Ta5WCN5 (Pm), S substituting for N (site 1 of 5), 1 in 10 | DFT-r2SCAN | N(E) within ~0.4 eV of E_F 0.230 states/eV per atom
Ag2Sr3 (R-3), Ba-for-Sr substitution (Ba_Sr) (14-fold site), 5.56% Ba | optB88-vdW | N(E) within ~0.4 eV of E_F 0.734 states/eV per atom
TiHfSi, thin film exposing the (101) face, about 10 Å thick (on the ordered crystal's own axes), with Ta for the outermost Ti | DFT-r2SCAN | N(E) within ~0.2 eV of E_F 0.904 states/eV per atom
Ru3W (100) surface (I4/mmm), 9.5 Å film | optB88-vdW | work function φ 4.94 eV
InZnCaBa (110) surface (F-43m), 8.3 Å film | DFT-PBEsol | average distance from each atom to its closest neighbor 3.271 Å | vertical distance between the film's topmost and bottommost nuclei 5.994 Å | shortest nearest-neighbor distance 3.142 Å
GaRhSr (101) surface (P4/nmm), 3.7 Å film | r2SCAN+SOC (remark: doubtful) | N(E) within ~0.2 eV of E_F 0.467 states/eV per atom
cubic BaF2 (110) surface (Fm-3m), 10.9 Å film | HISS+SOC | EA 0.47 eV
NbTa2N3 (P63/mmc) | HSE12 | N(E) within ~0.4 eV of E_F 0.179 states/eV per atom